Q: What does HSE06 give for SiNH (R3m)?
A: The theoretical minimum vertical gap between the valence and conduction bands is 5.72 eV.

Q: What does r2SCAN+rVV10 give for ZnGeSe$_{3}$ (P222$_{1}$)?
A: The theoretical minimum vertical gap between the valence and conduction bands is 1.78 eV.

Q: What does HSE06 give for RbMo₂O₄ (P2₁/m)?
A: The theoretical minimum vertical gap between the valence and conduction bands is 0.77 eV.

Task: estimate the HSE06 result for the rubidium gallium oxide RbGa$_{3}$O$_{5}$ (R$\bar{3}$c).
Answer: theoretical minimum vertical gap between the valence and conduction bands 4.62 eV and bandgap calculated with spin–orbit coupling (SOC) 4.59 eV

Q: What does HSE06 give for HfGeO4 (I41/a)?
A: The theoretical minimum vertical gap between the valence and conduction bands is 6.36 eV.

Q: What does HSE06 give for Ge2O3 (R-3)?
A: The theoretical minimum vertical gap between the valence and conduction bands is 4.55 eV, the bandgap calculated with spin–orbit coupling (SOC) is 4.55 eV, the ρ is 4.31 g/cm^3 and the signed distance to the hull of all other phases (positive above) is 60 meV per atom.

Q: What does HSE06 give for Gd4Y12O23 (P1)?
A: The theoretical minimum vertical gap between the valence and conduction bands is 1.81 eV and the bandgap calculated with spin–orbit coupling (SOC) is 1.71 eV.

Q: What does r2SCAN give for Ba4Cu3O6(O2) (Cmcm)?
A: The theoretical minimum vertical gap between the valence and conduction bands is 1.00 eV.